DFT results

Crystal; Space group; Method; Remark; Alloy formation enthalpy from the Cmcm parent compounds Y3GaO and Sc3GaO [meV/atom]
YSc2GaO; Cmcm; WC; doubtful: it includes the strain energy of another functional's geometry; 40.23